DFT results

| formula | case | theory | remark | total hydrogen spin population [electrons] | total hafnium spin population [electrons] | total oxygen spin population [electrons] | total silicon spin population [electrons] |
|---|---|---|---|---|---|---|---|
| hafnon (HfSiO4) | H–H defect pair (H_{i}–H_{i}), q = -1, S = 1/2, approximately C2 symmetry | DD-PBE0 on HSE06 geometries | this charge is never the stable one | 0.66 | 0.02 | 0.26 | 0.07 |